Simulation summary

optB88-vdW//r2SCAN+rVV10 run on amorphous InGaZnO4 with 6.9×10¹⁴ OH/cm², tricarbonyl(trimethylenemethane)ruthenium adsorbed on a full inhibitor layer of (dimethylamino)trimethylsilane (bound by SiMe3(NMe2) + H* → SiC3H9* + C2H7N; 3.4 per nm²), 1.16 nm² cell (remark: not checked against measurements; one patch of a glass that a learned potential made; the slab has a lower form) finished: molecular adsorption energy (negative if bound) = -0.56 eV